First-principles data

otherwise H-covered Si(110), reaction SiH3CH3(g) → SiH2CH3* + H* (dissociative adsorption) at two bonded surface atoms (bare Ge and bare Ge), 1.25 nm² cell by r²SCAN+rVV10 → R(Si-Ge) in the transition-state geometry, new bond 2.89 Å, R(H-Ge) in the transition-state geometry, new bond 1.64 Å, R(Si-H) in the transition-state geometry, bond broken 1.85 Å, lower bound on the size of the imaginary frequency along the reaction coordinate at the TS 274 1/cm